Computed values

stishovite (silica), (001) slab, t_film = 6.7 Å by PBE+D3(BJ) (remark: doubtful: it includes the strain energy of another functional's geometry) => surface energy 3.35 J/m2; vs observed: SiO2 (phase not stated): mean surface energy 0.307 J/m² (silica)
orthorhombic TaNb2C3(001) slab (Immm), t_film = 9.5 Å by vdW-DF-cx (remark: doubtful: it includes the strain energy of another functional's geometry) => surface energy 3.47 J/m2
Ti2CN (R-3m), (10-10) surface, 5.2 Å film by DFT-PBEsol => surface energy 3.90 J/m2
orthorhombic ordered Zr0.2Ti0.8N(001) slab (Immm), t_film = 7.6 Å by optB88-vdW (remark: doubtful: it includes the strain energy of another functional's geometry) => surface energy 3.00 J/m2
tetragonal tungsten disilicide(110) slab, t_film = 6.8 Å by DFT-PBEsol => surface energy 2.54 J/m2
monoclinic RuCoGeSi(100) slab (P2_1), t_film = 13.9 Å by DFT-r2SCAN (remark: doubtful: it includes the strain energy of another functional's geometry) => surface energy 1.86 J/m2
ω-titanium(10-10) slab, t_film = 12.9 Å by DFT-PBE => surface energy 2.09 J/m2; vs observed: Ti (phase not stated): mean surface energy 1.69 J/m² (at the melting point)
orthorhombic nickel monoboride(001) slab (Cmcm), t_film = 4.5 Å by DFT-PBE => surface energy 2.48 J/m2